[GGA-PBE] rhombohedral Ce2Ir7 (space group R-3m): density = 16.70 g/cm³, energy above competing phases = 12 meV/atom, cohesive energy = 7.20 eV/atom, states at Fermi level = 1.07 per eV per atom
[r2SCAN meta-GGA] monoclinic CaPt(CN)2 (space group C2/m): density = 4.64 g/cm³, cohesive energy = 5.88 eV/atom
[HSE06 hybrid DFT] BaSmCuS3 (space group Cmcm): density = 5.17 g/cm³, energy above competing phases = -64 meV/atom
[GGA-PBE] Cu3SnS4 (space group I-42m): density = 4.60 g/cm³, energy above competing phases = -16 meV/atom, cohesive energy = 3.59 eV/atom, states at Fermi level = 0.52 per eV per atom [measured: density = 4.56 g/cm³ (kuramite)]